- SrSn2 (P-3m1): DFT (r2SCAN) interband ε2 (3 eV) 23, interband ε2 (5 eV) 5.5
- rhombohedral titanium tantalum selenide Ti3TaSe8 (No. 166): r2SCAN+rVV10 interband ε2 (3 eV) 5.4, interband ε2 (5 eV) 9.3
- W2AlB (P63/mmc): DFT (r2SCAN) interband ε2 (3 eV) 14, interband ε2 (5 eV) 15
- hexagonal hafnium aluminum carbide Hf2Al3C4 (No. 194): DFT (r2SCAN) interband ε2 (3 eV) 6.0, interband ε2 (5 eV) 9.2
- HfNi15Si4 (P4/mmm): DFT (r2SCAN) interband ε2 (3 eV) 11, interband ε2 (5 eV) 8.7
- Hf3GaCN (P-3m1): DFT (r2SCAN) interband ε2 (0.5 eV) 53, interband ε2 (0.75 eV) 40, interband ε2 (1 eV) 33, interband ε2 (1.25 eV) 28, interband ε2 (1.5 eV) 21, interband ε2 (2 eV) 22
- cubic intermetallic Au4InSn12 (No. 204): DFT (r2SCAN) interband ε2 (3 eV) 13, interband ε2 (5 eV) 4.1
- orthorhombic HfGeSi (No. 63): DFT (r2SCAN) interband ε2 (3 eV) 22, interband ε2 (5 eV) 16